When the (0 1 0) Sc2TiRu3Si3 surface [Amm2] (11.6 Å thick layer) is calculated with DFT-r2SCAN, the density of electronic states g(E) within roughly 0.2 eV on either side of the Fermi level is 0.561 states/eV per atom.